First-principles data

K8TiP4 (Fd-3m) | r²SCAN+rVV10 | mean Bader basin volume (K) 23.6 Å³ | mean Bader basin volume (Ti) 11.6 Å³ | mean Bader basin volume (P) 46.6 Å³